DFT results

C10H3Br2Cl2IN2 (P1) was studied in r2SCAN+rVV10, where its distance to the next valence band equals 0.18 eV.

MgCuP (F-43m) was studied in r2SCAN, where its distance to the next valence band equals 0.00 eV.

Within r2SCAN+rVV10, Cs2CeCl4F2 (C2/m) is found to have a distance to the next valence band of 0.00 eV.

Ca2SiO4 (C2/c) was studied in r2SCAN, where its distance to the next valence band equals 0.14 eV.

K2AtBr5 (P-1) was studied in r2SCAN+rVV10, where its distance to the next valence band equals 0.13 eV.

Within r2SCAN, Mg9Si5 (R-3c) is found to have a distance to the next valence band of 0.24 eV.

Within r2SCAN, K2LiIrH6 (P-3m1) is found to have a distance to the next valence band of 0.00 eV.

C8H8Cl3N3O4S2 (P-1) was studied in r2SCAN+rVV10, where its distance to the next valence band equals 0.02 eV.

SmTbO2Se (P3m1) was studied in r2SCAN, where its distance to the next valence band equals 0.00 eV.

Na3P11 (Pbcn) was studied in r2SCAN, where its distance to the next valence band equals 0.00 eV.

Within r2SCAN, Tl3(HSeO4)(SeO4) (Cm) is found to have a distance to the next valence band of 0.24 eV.

C9H8OS (P212121) was studied in r2SCAN+rVV10, where its distance to the next valence band equals 0.00 eV.

Within r2SCAN+rVV10, C16H22Cl2N2O6PdS2 (P-1) is found to have a distance to the next valence band of 0.04 eV.

Within r2SCAN+rVV10, Mg2SnSiAs4 (I-4) is found to have a distance to the next valence band of 0.03 eV.

Within r2SCAN+rVV10, C8H10Br3Cu2NO2 (P-1) is found to have a distance to the next valence band of 0.34 eV.

BaGeP2 (C2/c) was studied in r2SCAN+rVV10, where its distance to the next valence band equals 0.00 eV.

NaLiTl2I4 (P2/m) was studied in r2SCAN+rVV10, where its distance to the next valence band equals 0.76 eV.

Within r2SCAN+rVV10, FrAsSe3 (P21) is found to have a distance to the next valence band of 0.03 eV.

Within r2SCAN+rVV10, C18H8Cl4O2 (C2/c) is found to have a distance to the next valence band of 0.00 eV.

Sr5(BO3)3Cl (C2221) was studied in r2SCAN, where its distance to the next valence band equals 0.01 eV.

Within r2SCAN+rVV10, BaAu2Te2 (I41/amd) is found to have a distance to the next valence band of 0.00 eV.

Within r2SCAN+rVV10, Cs2AuNbS4 (Fddd) is found to have a distance to the next valence band of 0.21 eV.

Within r2SCAN, GaO (P41212) is found to have a distance to the next valence band of 0.00 eV.

Tl2Ca2O5 (Cmc21) was studied in r2SCAN, where its distance to the next valence band equals 0.00 eV.